Calculated properties

r²SCAN predicts that TiMo7 (R-3m) has an interband ε2 (3 eV) of 23 and an interband ε2 (5 eV) of 18.